Simulation summary

crystal & symmetry & functional & B$_{0}$ [GPa] \\
\hline
Mn$_{3}$NaCl$_{8}$ & C2/m & r2SCAN+U+rVV10 & 20 \\
C$_{16}$H$_{16}$N$_{2}$O$_{4}$ & P$\bar{1}$ & r2SCAN+rVV10 & 15 \\
SrTa2Ir2 & I4/mmm & r²SCAN & 142 \\
Co$_{3}$Mn & I4/mmm & r²SCAN & 185 \\
FeMn$_{3}$Hf$_{2}$ & R$\bar{3}$m & r²SCAN & 106 \\
LaRhPdGe2 & P4/nmm & r²SCAN & 129 \\
Ti$_{2}$Cr$_{2}$GaS$_{8}$ & Imm2 & r²SCAN & 70 \\
AuAg$_{3}$Ba$_{8}$ & R$\bar{3}$m & r2SCAN+rVV10 & 12 \\
CeH2CP2O6 & No. 12 & r2SCAN+U & 47 \\
Zn$_{3}$Ag & Cmcm & r²SCAN & 100 \\
ZnCuPtMg & I$\bar{4}$m2 & r²SCAN & 132 \\
AgPtAsO6 & P-31c & r²SCAN & 122 \\
Zr$_{4}$BN$_{3}$ & Pm$\bar{3}$m & r²SCAN & 234 \\
YNi4Ge & Cmmm & r²SCAN & 162 \\
InCu$_{2}$Zr$_{2}$ & P4$_{2}$/mnm & r²SCAN & 123 \\
CrB-type vanadium monoboride & - & r²SCAN & 288 \\